{"formula": "InAl3Bi4", "sg": "P3m1", "xc": "r²SCAN", "formation enthalpy [eV atom⁻¹]": 0.00}